compound, symmetry, system, functional, remark, ballistic conductance at -0.2 eV relative to the Fermi level [G₀], ballistic conductance at -0.1 eV relative to the Fermi level [G₀], ballistic conductance at +0.1 eV relative to the Fermi level [G₀], ballistic conductance at +0.2 eV relative to the Fermi level [G₀]
Ag, Fm-3m, "free-standing 0.78 nm diameter [110] nanowire, 8 atoms per repeat, 300 K, current along the wire", PBEsol + non-self-consistent spin-orbit coupling on rescaled r²SCAN geometries, not checked against measurements, 5.98, 5.99, 5.69, 5.08